DFT-r2SCAN gives ScHfZnIn (No. 99) a compression modulus of 94 GPa.
DFT-r2SCAN predicts that La2Zr3Zn2 (No. 160) has a compression modulus of 63 GPa.
r2SCAN+rVV10 gives C7H15NaO7Te (P21) a compression modulus of 19 GPa.
DFT-r2SCAN predicts that Sr2Mn3As2O2 (No. 139) has a compression modulus of 70 GPa.
DFT-r2SCAN gives Eu2In (Pnma) a compression modulus of 26 GPa.
DFT-r2SCAN predicts that LaMgRuIn3 (Pmma) has a compression modulus of 70 GPa.
DFT-r2SCAN gives Ag3VS4 (No. 31) a compression modulus of 58 GPa.
DFT-r2SCAN predicts that In2Ge2O7 (Fd-3m) has a compression modulus of 229 GPa.
DFT-r2SCAN predicts that Y2RuAl3 (No. 194) has a compression modulus of 104 GPa.
DFT-r2SCAN gives Sc6Co16Si7 (No. 225) a compression modulus of 161 GPa.
DFT-r2SCAN predicts that Ag2CuRhF6 (No. 14) has a compression modulus of 91 GPa.
DFT-r2SCAN gives Cr2S3 (P-31c) a compression modulus of 74 GPa.